Simulation summary

compound	system	functional	remark	initial-state Zn 1s binding-energy shift (relative to its element's mean in the defect-free film) [eV]	initial-state Zn 1s binding-energy shift (relative to the same atom without the defect) [eV]
amorphous indium-zinc oxide (1:5 In:Zn)	Zn atom (bonded to 4 O; to 5 O without the defect; 2.42 Å from the defect) at an O vacancy (charge 0; the missing O was bonded to 4 Zn; nearest metals Zn at 1.7 Å, Zn at 1.7 Å, Zn at 1.8 Å, Zn at 2.4 Å and Zn at 3.2 Å)	DFT (r2SCAN)	not checked against measurements; a learned potential made the glass; with the core hole its sign may differ	0.46	0.56
a-In–Ga–Zn–O with cation ratio In:Ga:Zn = 3:2:1	Zn atom (bonded to 4 O; 3.99 Å from the defect) at an O vacancy holding one H (charge -1; as H on metal; the missing O was bonded to 2 In, 1 Ga and 1 Zn; nearest metals Ga at 1.9 Å, Zn at 2.1 Å, In at 2.2 Å, In at 2.4 Å and In at 3.6 Å)	DFT (r2SCAN)	not checked against measurements; a learned potential made the glass; it may ionize in a larger cell; metals trap two of the electrons, and in HSE06 such forms are almost never as stable as charge +1; without the cell's charged background, about 0.2 eV higher per unit of positive charge; with the core hole its sign may differ	0.20	0.05
amorphous Ga-Zn oxide (Ga:Zn = 1:1)	Zn atom (bonded to 4 O; 3.42 Å from the defect) at interstitial H (charge -1; as H on metal; nearest metals Zn at 1.7 Å, Ga at 1.8 Å, Zn at 3.1 Å, Zn at 3.2 Å and Ga at 3.2 Å)	DFT (r2SCAN)	not checked against measurements; a learned potential made the glass; usually not the lowest form at this charge; without the cell's charged background, about 0.2 eV higher per unit of positive charge; with the core hole its sign may differ	0.05	-0.04
amorphous indium-zinc oxide (1:3 In:Zn)	Zn atom (bonded to 5 O; 2.50 Å from the defect) at interstitial H (charge -1; as a hydroxyl; nearest metals Zn at 2.3 Å, Zn at 2.5 Å, Zn at 2.7 Å, In at 2.7 Å and In at 2.7 Å)	DFT (r2SCAN)	not checked against measurements; a learned potential made the glass; it may ionize in a larger cell; metals trap two of the electrons, and in HSE06 such forms are almost never as stable as charge +1; without the cell's charged background, about 0.2 eV higher per unit of positive charge; with the core hole its sign may differ	0.02	-0.01